Calculated properties

r2SCAN+rVV10 predicts that CsMgAs (space group P4/nmm) has a G of 19 GPa and an E-modulus of 46 GPa.